First-principles data

r2SCAN+U predicts that rhombohedral Mo₂O₃ (R-3c, rhombohedral) has an average on-site force constant of Mo of 332 N/m and an average on-site force constant of O of 212 N/m.